- Ga₂NAs(11-20) (#156), 3.6 Å film: r²SCAN+rVV10 (remark: doubtful: it includes the strain energy of another functional's geometry) E_surf 0.27 J/m^2
- MgPbO₂(1 0 0) (#129), 6.0 Å film: LAK (remark: doubtful: it includes the strain energy of another functional's geometry) E_surf 0.86 J/m^2
- MnFe6 (C2/m), (100) surface, 8.9 Å film: PBE E_surf 2.65 J/m^2
- ZrPtSi₂(1 0 0) (#31), 6.1 Å film: MACE-MPA-0 (machine-learned potential) E_surf 1.22 J/m^2
- CdZn₄S₄Te(11-20) (#160), 8.0 Å film: PBE E_surf 0.23 J/m^2
- zinc-blende GaAs (F-43m), (110) surface, 10.0 Å film: r2SCAN E_surf 0.72 J/m^2 [observed: surface energy = 0.76 J/m² (single crystal, (110) face, double cantilever beam)]
- Zn₂CdO₃(1 0 0) (#36), 5.1 Å film: r²SCAN+D4 (remark: doubtful: it includes the strain energy of another functional's geometry) E_surf 1.19 J/m^2
- ordered Hf₀.₅Ti₀.₅Si₂(0 1 0) (#38), 3.6 Å film: LDA (remark: doubtful: it includes the strain energy of another functional's geometry) E_surf 2.38 J/m^2
- IrCo2Ni (P21/m), (100) surface, 15.4 Å film: PET-OMat-S (machine-learned potential) E_surf 2.53 J/m^2
- Pd3Zn (P63/mmc), (0001) surface, 4.5 Å film: PBE E_surf 1.21 J/m^2
- AgAuS(1 0 0) (#63), 4.5 Å film: PBEsol E_surf 0.21 J/m^2
- HfTa2Si6 (C222), (001) surface, 13.3 Å film: PET-MAD-S 1.6 (machine-learned potential) E_surf 2.29 J/m^2
- HfZr2N3 (P-3m1), (10-10) surface, 5.6 Å film: PBE E_surf 2.45 J/m^2
- ordered ZnS₀.₅Te₀.₅(11-20) (#160), 6.1 Å film: MACE-MPA-0 (machine-learned potential) E_surf 0.23 J/m^2
- CoPtGeSi(1 0 0) (#4), 9.6 Å film: optB86b-vdW (remark: doubtful: it includes the strain energy of another functional's geometry) E_surf 1.02 J/m^2
- SnGeSb₂Te₅(0 1 0) (#8), 9.3 Å film: PET-MAD-S 1.6 (machine-learned potential) E_surf 0.22 J/m^2
- Fe₃Co₂Ni(1 1 0) (#123), 4.0 Å film: MACE-MPA-0 (machine-learned potential) E_surf 2.05 J/m^2
- FeNiB₂(1 1 0) (#38), 6.2 Å film: RPBE (remark: doubtful: it includes the strain energy of another functional's geometry) E_surf 1.89 J/m^2
- RhPt(10-10) (#166), 4.7 Å film: SevenNet-l3i5 (machine-learned potential) E_surf 1.47 J/m^2
- Ga3AlIn2N6 (P31m), (10-10) surface, 9.9 Å film: MACE-MPA-0 (machine-learned potential) E_surf 1.37 J/m^2
- anatase-type zirconium oxide(1 1 0) (#141), 7.0 Å film: PBE (remark: doubtful: it includes the strain energy of another functional's geometry) E_surf 1.57 J/m^2 [observed: ZrO2 (monoclinic, P21/c): mean surface energy = 2.9 J/m² (surface enthalpy, hydrated surface, averaged over facets, calorimetry on nanoparticles)]
- NbMoN₂(11-20) (#194), 7.2 Å film: PBE E_surf 2.50 J/m^2
- wurtzite ZnSe (P63mc), (10-10) surface, 3.5 Å film: r2SCAN E_surf 0.31 J/m^2 [observed: ZnSe (F-43m): surface energy = 0.6 J/m² ((110) face, fracture energy, fracture experiments)]
- CoFe(0 1 0) (#11), 8.0 Å film: PBE E_surf 2.32 J/m^2